Computed values

Compound & Case & Theory & Remark & Result \\
\hline
aluminium nitride & scandium-sulfur pair (Sc_Al–S_N), charge 0, spin 1/2, about Cs symmetry, nucleus: N with 3 Al at 1.83 to 1.85 Å and 1 Sc at 2.14 Å, 2.14 Å from the atom with the most spin & r2SCAN on HSE06 geometries & in a test radical the isotropic part was over 25% off the all-electron value & a_iso(¹⁴N) 0.54 MHz; axial part b of the ¹⁴N hyperfine interaction (A∥ = a_iso + 2b) 1.16 MHz \\
hexagonal boron nitride & aluminum-aluminum pair (Al_B–Al_B), at the measured lattice, charge +1, spin 1/2, about C2 symmetry, nucleus: N with 1 B at 1.41 Å and 2 Al at 1.80 Å, with the most spin & HSE06 & - & a_iso(¹⁴N) 21.6 MHz; axial part b of the ¹⁴N hyperfine interaction (A∥ = a_iso + 2b) 35.0 MHz; ¹⁴N nuclear quadrupole coupling constant 4.34 MHz; η_Q 0.07; spin-up minus spin-down electron count in the atom's Voronoi cell 0.692 electrons; l = 0 projected spin population in the atom's PAW sphere 0.017 electrons \\